DFT results

Compound  Theory  Remark  Result
W diffusion along the Σ17 (530)[001] symmetric tilt grain boundary in bcc Mo  r2SCAN  this method missed its lab check  activation enthalpy of diffusion in the [001] direction, including any defect formation enthalpy 2.70 eV; activation enthalpy of diffusion in the [3-50] direction, including any defect formation enthalpy 3.04 eV
grain boundary diffusion of Cl along the Σ5 (210)[001] symmetric tilt grain boundary in fcc Ag  RPBE  the same calculation in r2SCAN missed its lab check  activation enthalpy of diffusion in the [001] direction, including any defect formation enthalpy 0.46 eV; activation enthalpy of diffusion in the [1-20] direction, including any defect formation enthalpy 0.55 eV